When ZnMg2S3 in Cc is calculated with r²SCAN+rVV10, the static relative permittivity is 6.9.